Q: What does scalar-relativistic r²SCAN give for an isolated pair of neutral Fe and Ru atoms (lowest electronic state found, spin-unrestricted)?
A: The excess of α over β electrons at an interatomic distance of 1.5 Å is 2, the excess of α over β electrons at an interatomic distance of 1.6 Å is 4, the excess of α over β electrons at an interatomic distance of 1.8 Å is 4 and the excess of α over β electrons at an interatomic distance of 2 Å is 6.

Task: estimate the scalar-relativistic r²SCAN result for an isolated pair of neutral Sc and I atoms (lowest electronic state found, spin-unrestricted) (remark: spin-contaminated, so the true ground state's may differ).
Answer: excess of α over β electrons at an interatomic distance of 0.3 Å 0.00, excess of α over β electrons at an interatomic distance of 0.35 Å 0.00 and excess of α over β electrons at an interatomic distance of 0.45 Å 0.00

Q: What does scalar-relativistic r²SCAN give for an isolated system of one neutral titanium atom and one neutral vanadium atom (spin-polarized (unrestricted), lowest state found) (remark: spin-contaminated, so the true ground state's may differ)?
A: The excess of α over β electrons at an interatomic distance of 1.4 Å is 1.

Task: estimate the scalar-relativistic r²SCAN result for an isolated system of one neutral hydrogen atom and one neutral palladium atom (spin-polarized (unrestricted), lowest state found).
Answer: excess of α over β electrons at an interatomic distance of 0.25 Å 1, excess of α over β electrons at an interatomic distance of 0.3 Å 1, excess of α over β electrons at an interatomic distance of 0.35 Å 1, excess of α over β electrons at an interatomic distance of 0.4 Å 1, excess of α over β electrons at an interatomic distance of 0.45 Å 1 and excess of α over β electrons at an interatomic distance of 0.5 Å 1

Q: What does scalar-relativistic LDA give for an isolated system of one neutral iodine atom and one neutral barium atom (spin-polarized (unrestricted), lowest state found) (remark: unlike r2SCAN's)?
A: The excess of α over β electrons at an interatomic distance of 1.3 Å is 1.

Q: What does scalar-relativistic PBE0 give for an isolated system of one neutral vanadium atom and one neutral lutetium atom (spin-polarized (unrestricted), lowest state found) (remark: unlike r2SCAN's)?
A: The excess of α over β electrons at an interatomic distance of 1.3 Å is 2, the excess of α over β electrons at an interatomic distance of 1.4 Å is 2, the excess of α over β electrons at an interatomic distance of 1.5 Å is 2, the excess of α over β electrons at an interatomic distance of 1.6 Å is 2 and the excess of α over β electrons at an interatomic distance of 2 Å is 6.

Task: estimate the scalar-relativistic r²SCAN result for an isolated system of one neutral titanium atom and one neutral xenon atom (spin-polarized (unrestricted), lowest state found).
Answer: excess of α over β electrons at an interatomic distance of 0.25 Å 2, excess of α over β electrons at an interatomic distance of 0.4 Å 2, excess of α over β electrons at an interatomic distance of 0.45 Å 2, excess of α over β electrons at an interatomic distance of 0.5 Å 2, excess of α over β electrons at an interatomic distance of 0.6 Å 2 and excess of α over β electrons at an interatomic distance of 0.7 Å 2

Task: estimate the scalar-relativistic LDA result for an isolated system of one neutral oxygen atom and one neutral silicon atom (spin-polarized (unrestricted), lowest state found) (remark: unlike r2SCAN's).
Answer: excess of α over β electrons at an interatomic distance of 0.1 Å 2

Task: estimate the scalar-relativistic r²SCAN result for an isolated system of one neutral titanium atom and one neutral molybdenum atom (spin-polarized (unrestricted), lowest state found).
Answer: excess of α over β electrons at an interatomic distance of 0.25 Å 2, excess of α over β electrons at an interatomic distance of 0.3 Å 2, excess of α over β electrons at an interatomic distance of 0.35 Å 4, excess of α over β electrons at an interatomic distance of 0.4 Å 4, excess of α over β electrons at an interatomic distance of 0.45 Å 2 and excess of α over β electrons at an interatomic distance of 0.5 Å 0.00

Q: What does scalar-relativistic CCSD(T) give for an isolated system of one neutral yttrium atom and one neutral niobium atom (spin-polarized (unrestricted), lowest state found) (remark: less sure, as one determinant describes the pair poorly; unlike r2SCAN's)?
A: The excess of α over β electrons at an interatomic distance of 1.8 Å is 2.

Task: estimate the scalar-relativistic LDA result for an isolated system of one neutral fluorine atom and one neutral lutetium atom (spin-polarized (unrestricted), lowest state found) (remark: unlike r2SCAN's).
Answer: excess of α over β electrons at an interatomic distance of 0.45 Å 2, excess of α over β electrons at an interatomic distance of 0.5 Å 2, excess of α over β electrons at an interatomic distance of 0.6 Å 2 and excess of α over β electrons at an interatomic distance of 0.7 Å 2

Task: estimate the scalar-relativistic PBE0 result for an isolated system of one neutral carbon atom and one neutral hafnium atom (spin-polarized (unrestricted), lowest state found) (remark: unlike r2SCAN's).
Answer: excess of α over β electrons at an interatomic distance of 0.25 Å 2, excess of α over β electrons at an interatomic distance of 0.3 Å 2, excess of α over β electrons at an interatomic distance of 0.35 Å 2, excess of α over β electrons at an interatomic distance of 0.6 Å 2, excess of α over β electrons at an interatomic distance of 1.1 Å 0.00 and excess of α over β electrons at an interatomic distance of 1.3 Å 0.00

Q: What does scalar-relativistic r²SCAN give for an isolated pair of neutral Ne and Zn atoms (lowest electronic state found, spin-unrestricted)?
A: The excess of α over β electrons at an interatomic distance of 0.15 Å is 2, the excess of α over β electrons at an interatomic distance of 0.2 Å is 2, the excess of α over β electrons at an interatomic distance of 0.25 Å is 2, the excess of α over β electrons at an interatomic distance of 0.3 Å is 0.00, the excess of α over β electrons at an interatomic distance of 0.35 Å is 0.00 and the excess of α over β electrons at an interatomic distance of 0.4 Å is 0.00.

Task: estimate the scalar-relativistic MP2 result for an isolated system of one neutral copper atom and one neutral lanthanum atom (spin-polarized (unrestricted), lowest state found) (remark: unlike r2SCAN's).
Answer: excess of α over β electrons at an interatomic distance of 0.6 Å 0.00 and excess of α over β electrons at an interatomic distance of 2.2 Å 0.00

Q: What does scalar-relativistic r²SCAN give for an isolated system of one neutral molybdenum atom and one neutral technetium atom (spin-polarized (unrestricted), lowest state found)?
A: The excess of α over β electrons at an interatomic distance of 0.3 Å is 3, the excess of α over β electrons at an interatomic distance of 0.35 Å is 1, the excess of α over β electrons at an interatomic distance of 0.45 Å is 3, the excess of α over β electrons at an interatomic distance of 0.5 Å is 3, the excess of α over β electrons at an interatomic distance of 0.6 Å is 3 and the excess of α over β electrons at an interatomic distance of 0.7 Å is 3.

Q: What does scalar-relativistic MP2 give for an isolated system of one neutral zirconium atom and one neutral thallium atom (spin-polarized (unrestricted), lowest state found) (remark: unlike r2SCAN's)?
A: The excess of α over β electrons at an interatomic distance of 2 Å is 5.